Simulation summary

MgGeAs2 [I-42d]; hybrid DFT (HSE06); calculated direct gap E$_g$^dir: 1.51 eV
Sr2FeRuO6 [C2/m]; hybrid DFT (HSE06); calculated direct gap E$_g$^dir: 2.37 eV
triclinic Na$_9$Li$_4$Fe$_3$Zr$_3$Ti$_5$O$_{27}$ [P1, triclinic]; hybrid DFT (HSE06); calculated direct gap E$_g$^dir: 3.33 eV
tetragonal Lu$_2$BeO$_4$ [I4/mmm, tetragonal]; hybrid DFT (HSE06); calculated direct gap E$_g$^dir: 4.90 eV